With transition-state theory on r2SCAN+rVV10, we obtain for MoOCl4 adsorbed on amine-functionalized monoclinic HfO<sub>2</sub>(001) bearing 3.8 bridging NH<sub>2</sub> and 3.8 bridging OH groups per square nanometer (1.06 nm² surface unit cell) (remark: not checked against measurements; the slab has a lower form) a Arrhenius activation energy of molecular desorption (250 °C) of 1.22 eV, a log10 of the prefactor of molecular desorption in s⁻¹ (250 °C) of 18.1, a log10 of the rate constant of molecular desorption in s⁻¹ (150 °C) of 3.6, a log10 of the rate constant of molecular desorption in s⁻¹ (250 °C) of 6.4, a log10 of the rate constant of molecular desorption in s⁻¹ (350 °C) of 8.3 and a log10 of the rate constant of molecular desorption in s⁻¹ (450 °C) of 9.6.